Calculated properties

| Compound | Space group | Case | Method | Result |
|---|---|---|---|---|
| Cu3Au-type Mn3Ge | - | +1% biaxial strain in the (001) plane | GGA-PBEsol | minimum optical phonon frequency ω_min at the Γ point (imaginary modes negative) 185.2 cm^-1 |
| TiPtSi | F-43m | +1% biaxial strain in the (110) plane | LDA | E_strain 2.889 meV per atom; average in-plane normal stress (+ tensile, − compressive) 3.079 GPa |
| Ag2In2SeS3 | C2 | - | GGA-PBEsol | minimum optical phonon frequency ω_min at the Γ point (imaginary modes negative) 27.76 cm^-1 |
| Li2SnGeSe2S2 | Fmm2 | - | AM05 | average volume per atom 21.9 Å3/atom |
| ScNiGe | Pnma | - | MACE-MPA-0 (machine-learned potential) | ΔH_f -0.82 eV per atom |
| RuO2 (ruthenium(IV) oxide) | P4_2/mnm | +3% biaxial strain in the (110) plane, other dimensions held | SevenNet-l3i5 (machine-learned potential) | minimum optical phonon frequency ω_min at the Γ point (imaginary modes negative) 135.4 cm^-1 |
| WMoPt2 | Pmm2 | - | HSEsol | calculated E_g 0.00 eV |
| Na2Hf3ZrN6 | Cm | - | GGA-PBEsol | static dielectric constant κ 33.3 |
| AlGaP2 | P-4m2 | 1 + 1 superlattice | r²SCAN | average volume per atom 20.4 Å3/atom |
| MgCd4SeTe4 | Imm2 | - | HSE | calculated E_g 1.71 eV |
| In4SSe | C2/m | -1% biaxial strain in the (001) plane | r²SCAN | lattice parameter along the a axis 12.97 Å; unit-cell edge length b 4.042 Å; lattice constant c 7.127 Å; ρ_calc 5.989 g/cm^3; average nearest-neighbor distance 2.859 Å; shortest Se–neighbor distance in the first coordination shell 2.920 Å |
| Ca2Ir3Si | R-3m | - | HISS | minimum optical phonon frequency ω_min at the Γ point (imaginary modes negative) 54.01 cm^-1 |
| HgZn2SSe2 | Imm2 | - | mBJ | electron effective mass m* 0.18 m_e |
| In3AlN4 | R3m | - | evGW0@r²SCAN | calculated minimum direct band gap 0.751 eV |
| AlB2N2P | I-4m2 | +1.5% uniaxial strain along [110] | mBJ | calculated minimum direct band gap 2.239 eV |
| Ta2CoNi3 | R-3m | - | GGA-PBEsol | mean density of states in a window of roughly ±0.2 eV centred on E_F 1.229 states/eV per atom |